## InBP2 (space group R3m), (11-20) surface, 7.4 Å film
GGA-PBEsol results
remark: doubtful: it includes the strain energy of another functional's geometry
surface formation energy: 0.3 J/m^2

## zinc-blende ZnSe(110) surface (space group F-43m), 11.9 Å film
GGA-PBE results
remark: doubtful: it includes the strain energy of another functional's geometry
surface formation energy: 0.3 J/m^2
experimental value: surface energy = 0.6 J/m² ((110) face, fracture energy, fracture experiments)

## thortveitite-type Cd2As2O7 (space group C2/m), (110) surface, 11.1 Å film
MACE-MPA-0 (machine-learned potential) results
surface formation energy: 0.3 J/m^2

## MgCd3O4 (space group Amm2), (010) surface, 8.7 Å film
MACE-MPA-0 (machine-learned potential) results
surface formation energy: 1.6 J/m^2

## AlN (space group F-43m), (110) surface, 9.3 Å film
r2SCAN meta-GGA results
surface formation energy: 2.5 J/m^2

## Si3CGe2 (space group I-4m2), (100) surface, 7.2 Å film
DFT-LDA results
remark: doubtful: it includes the strain energy of another functional's geometry
surface formation energy: 1.2 J/m^2

## alpha-cristobalite SiO2(001) surface (space group P4_12_12), 8.8 Å film
GGA-PBE results
remark: doubtful: it includes the strain energy of another functional's geometry
surface formation energy: 1.9 J/m^2
experimental value: SiO2 (amorphous): mean surface energy = 0.26 J/m² (siloxane (Si-O-Si) surface)

## B1 MgO(001) surface, 10.4 Å film
GGA-PBE results
remark: doubtful: it includes the strain energy of another functional's geometry
surface formation energy: 0.8 J/m^2
experimental value: surface energy = 1.2 J/m² ((001) face, extrapolated to 0 K)

## TiNbGe2 (space group Cmmm), (010) surface, 9.4 Å film
PET-OMat-S (machine-learned potential) results
surface formation energy: 0.9 J/m^2

## BaSrPI (space group R3m), (11-20) surface, 6.9 Å film
DFT-LDA results
remark: doubtful: it includes the strain energy of another functional's geometry
surface formation energy: 0.7 J/m^2

## CuHfGe(001) surface (space group I4/mmm), 13.3 Å film
PET-OMat-S (machine-learned potential) results
surface formation energy: 1.6 J/m^2

## GaAl2As3(100) surface (space group I-4m2), 6.0 Å film
GGA-PBEsol results
surface formation energy: 0.8 J/m^2